Calculated properties

a-InGaZnO4, O atom (bonded to 1 In and 2 Ga; to 2 In and 2 Ga without the defect; 2.34 Å from the defect) at interstitial H (charge -1; as a hydroxyl; nearest metals Zn at 2.2 Å, Zn at 2.3 Å, Ga at 2.4 Å, In at 2.7 Å and In at 3.0 Å) by LAK on r2SCAN geometries (remark: such values missed their lab check; a learned potential made the glass; it may ionize in a larger cell; metals trap two of the electrons, and in HSE06 such forms are almost never as stable as charge +1; includes a lasting rearrangement of the glass; the sign means little, as η is near 1) => C_Q (e²qQ/h) of ¹⁷O 3.86 MHz